First-principles data

formula	space group	theory	calculated smallest direct band-gap energy E_g,dir [eV]
KCu2NbS4	Pma2	r²SCAN	2.06